Simulation summary

Zn replacing Al near the interface of an amorphous Al2O3 layer on amorphous InGaZn4O7, 4-coordinated site (all O) in amorphous Al2O3, 2.1 Å away from interface 1
functional: TASK
remark: one site in one model; shallow levels aren't counted
stable charge state q for any EF in the a-InGaZn4O7 gap: -1 e

Si replacing Zn near the interface of an amorphous HfO2 layer on amorphous InGaZn4O7, depth in a-InGaZn4O7 = 2.3 Å, relative to interface 1
functional: HISS
remark: one site in one model; shallow levels aren't counted
stable charge state q for any EF in the a-InGaZn4O7 gap: 2 e